formula  space group  case  method  remark  result
NaKTe(001) surface  Pnma  slab thickness = 14.1 Å  PBE  -  electron affinity (EA) 1.75 eV
TaW6  C2/m  -  PBEsol  -  lowest Γ-point phonon frequency excluding acoustic modes (imaginary reported as negative) 121.0 cm-1
γ-TaNO(001) surface  -  slab thickness = 12.8 Å  SevenNet-0 (machine-learned potential)  -  E_surf 1.06 J m⁻²
GeSiC2  R3m  (11-20) surface, 7.9 Å film  AM05  -  work function φ 4.58 eV
Al5As3Sb2  C2  -  PBE  -  volume per atom 26.0 Å3/atom
AgIn  P-6m2  (11-20) surface, 7.9 Å film  PBEsol  -  work function φ 4.11 eV
Ge2N2O(010) surface  Cmc2_1  slab thickness = 8.7 Å  PBE+D3  -  calculated direct band gap 1.737 eV
Nb (niobium)  Im-3m  substitutional vanadium dopant, substituted fraction x = 1/32  PBE  -  cell parameter a 3.300 Å; average bond length at the dopant site (8 nearest neighbors) 2.818 Å; change in cell volume per atom -0.740 %
CaN2  I4/mmm  (100) surface, 5.3 Å film  r²SCAN+D4  -  work function φ 2.53 eV
GaInSeTe  R3m  -  PBE+D3  without LO-TO splitting  ω_max(Γ) 262 cm-1
Pb6SrBa  Fm-3m  -  PBEsol  -  volume per atom 30.9 Å3/atom
Al2Cd  -  (100)-oriented slab, thickness ≈ 7 Å, indexed as {110} in the underlying cubic cell, Mg substituted for the outermost Cd  PBEsol  -  average distance from each atom to its closest neighbor 2.796 Å; out-of-plane distance between the outermost atoms 5.874 Å; substituent–host NN distance in the slab 2.937 Å